Computed values

Compound; Space group; Case; Method; Result; measured
NaBaLaTe3; Cmcm; -; DFT-PBE; "ρ 5.11 g/cm^3; energy above the lowest-energy combination of other phases 94 meV atom⁻¹; E_coh per atom 3.86 eV atom⁻¹"; -
Ta14Re2PdSe2; I4/mmm, tetragonal; -; r2SCAN+rVV10; "ρ 15.73 g/cm^3; energy above the lowest-energy combination of other phases 33 meV atom⁻¹; E_coh per atom 7.81 eV atom⁻¹; electronic DOS g(E_F) 0.49 per eV per atom"; -
Ce2Rh3Si; R-3m, rhombohedral; -; DFT-r2SCAN; "ρ 9.76 g/cm^3; energy above the lowest-energy combination of other phases 0 meV atom⁻¹; E_coh per atom 5.80 eV atom⁻¹; electronic DOS g(E_F) 0.78 per eV per atom"; -
CaPtAs; I41md, tetragonal; -; DFT-r2SCAN; "ρ 8.08 g/cm^3; energy above the lowest-energy combination of other phases -78 meV atom⁻¹; E_coh per atom 4.70 eV atom⁻¹; electronic DOS g(E_F) 0.29 per eV per atom"; -
LiAlB4; Immm, orthorhombic; -; DFT-PBE; "ρ 2.55 g/cm^3; energy above the lowest-energy combination of other phases 68 meV atom⁻¹; E_coh per atom 5.13 eV atom⁻¹; electronic DOS g(E_F) 0.21 per eV per atom"; -
ReSeBr3; C2/m, monoclinic; -; r2SCAN+rVV10; "ρ 6.58 g/cm^3; energy above the lowest-energy combination of other phases 37 meV atom⁻¹; E_coh per atom 3.41 eV atom⁻¹"; -
LiVS2; P-3m1; -; DFT-r2SCAN; "ρ 3.21 g/cm^3; energy above the lowest-energy combination of other phases -24 meV atom⁻¹; E_coh per atom 4.41 eV atom⁻¹; electronic DOS g(E_F) 0.11 per eV per atom"; -
Ge2Si7Cl; R-3m, rhombohedral; -; r2SCAN+rVV10; "ρ 2.92 g/cm^3; energy above the lowest-energy combination of other phases 24 meV atom⁻¹; E_coh per atom 4.48 eV atom⁻¹"; -
ZrBrCl; Pnma, orthorhombic; -; r2SCAN+D3; "ρ 4.88 g/cm^3; energy above the lowest-energy combination of other phases 0 meV atom⁻¹"; -
Ta3Al2; P4/mbm; no spin; DFT-PBE; "ρ 11.66 g/cm^3; E_coh per atom 6.48 eV atom⁻¹; electronic DOS g(E_F) 0.30 per eV per atom"; -
K3SbS3; R3c, rhombohedral; -; DFT-r2SCAN; "ρ 2.64 g/cm^3; energy above the lowest-energy combination of other phases 21 meV atom⁻¹; E_coh per atom 3.14 eV atom⁻¹"; -
Rb2CuInCl6; Fm-3m; -; DFT-r2SCAN; "ρ 3.62 g/cm^3; energy above the lowest-energy combination of other phases 21 meV atom⁻¹; E_coh per atom 3.17 eV atom⁻¹"; -
CuI; Cm, monoclinic; -; vdW-DF-cx; "ρ 5.95 g/cm^3; energy above the lowest-energy combination of other phases 73 meV atom⁻¹"; CuI (marshite, F-43m): density = 5.63 g/cm³
Rb5AuSn4; Cc; -; DFT-r2SCAN; "ρ 3.88 g/cm^3; energy above the lowest-energy combination of other phases 46 meV atom⁻¹; E_coh per atom 2.34 eV atom⁻¹"; -
ZnS2; P-421m, tetragonal; -; r2SCAN+rVV10; "ρ 3.58 g/cm^3; E_coh per atom 3.12 eV atom⁻¹"; -
Fe4NiAl8; R-3m, rhombohedral; -; DFT-r2SCAN; "ρ 4.28 g/cm^3; energy above the lowest-energy combination of other phases 113 meV atom⁻¹; E_coh per atom 4.22 eV atom⁻¹; electronic DOS g(E_F) 0.33 per eV per atom"; -